SCAN+rVV10 run on Ba3ScSn2O9 (space group P-3m1) finished: density of states within about 0.4 eV of the Fermi energy = 0.610 states/eV per atom
r2SCAN run on infinite-layer SrCuO2 (space group P4/mmm), Ag substituting for Cu, 1 in 8 finished: density of states within about 0.4 eV of the Fermi energy = 0.176 states/eV per atom
vdW-DF-cx run on LaZrGe (space group I4/mmm), neutral Ge vacancy, 30-atom cell finished: density of states within about 0.4 eV of the Fermi energy = 1.287 states/eV per atom
HSE06 run on Co7Ir (space group #225), neutral antisite Ir on the Co sublattice (Ir(Co)) (next to 12 Co), 32-atom supercell finished: density of states within about 0.4 eV of the Fermi energy = 0.256 states/eV per atom, spin polarization near the Fermi level = -45.05 %, largest atomic spin magnetic moment = 2.172 μ_B
PBEsol run on MoTa3C2 (space group #156) finished: density of states within about 0.4 eV of the Fermi energy = 0.333 states/eV per atom
LDA run on In4N3P (space group #156), neutral In vacancy (V(In)) (site 4 of 4), 32-atom supercell finished: density of states within about 0.4 eV of the Fermi energy = 0.244 states/eV per atom
HSE03 run on AlNb4C2 (space group #63) finished: density of states within about 0.4 eV of the Fermi energy = 0.361 states/eV per atom
PBEsol run on Mg6ZnAl (space group C2/m), Ga substituting for Zn, 1 in 4 finished: density of states within about 0.4 eV of the Fermi energy = 0.379 states/eV per atom